- Cl6NiPb in R-3, No. 148: r²SCAN elastic Debye temperature θD 196.5 K
- FeNiPd in Imm2, No. 44: EAM (force field) elastic Debye temperature θD 310.1 K